Computed values

1. single-layer GeTe with the SnS-type structure, coherent polarization reversal at fixed lattice: r2SCAN meta-GGA (remark: not checked against measurements) energy barrier for polarization reversal 140.51 meV per 4-atom cell